DFT results

[DFT (r2SCAN)] hcp Ru(10-10) under a thin melt-quenched SiC layer, layer of 43 atoms per nm², mean of 2 samples, cut with its top layer 0.78 Å above the next, 92 Å² surface cell (remark: a learned potential made the layer): mean Ru-C bond length between added atoms and the substrate = 2.12 Å, mean Ru-Si bond length between added atoms and the substrate = 2.48 Å